Simulation summary

At the r²SCAN+rVV10 level, C16H18NO3P in P-1 shows a hole effective mass along the a axis of 7.4 m0.